ordered AlAs0.4Sb0.6 [No. 160] by DFT (PBEsol) → electron band mass 0.10 m0